| formula | system | method | remark | result |
|---|---|---|---|---|
| the second transition state in the aqueous cleavage of the Ge-H bond of GeH2(GeH3)-H (a cluster model of germanium) by OH⁻ | 3 further explicit waters, etchant at 1 mol/L, direct path with no adduct; at this point: H transfer | ωB97M-V/SMD//B3LYP-D4 | - | IAO partial charge of the central Ge 0.68 e; intrinsic atomic orbital (IAO) charge of the departing hydrogen -0.47 e |
| initially bare Si(111), with adatoms and rest atoms (2×2), after adsorbing 15.6 H per nm² | reaction 1/2 H2(g) → H(surface), 1.53 nm² cell | RPBE//r²SCAN+rVV10 | r2SCAN+rVV10 missed its lab check on metals; a rebuilt layer, which a real surface needn't reach | avg. reaction energy, zero to current coverage -0.37 eV; mean energy change of the reaction on going from 11.7 nm⁻² to this coverage 0.22 eV |